- rutile GeO<sub>2</sub> with 1.9 substitutions per nm² (2 F for one O) on its originally clean (110) facet, in-plane supercell area: 1.07 nm2: r2SCAN+rVV10 (remark: from a provisional projection; sensitive to the slab's thickness) mean ICOHP for F-Ge pairs where the added F binds to 2 Ge -4.39 eV, mean ICOBI per F–Ge bond, added F with 2 Ge neighbors 0.37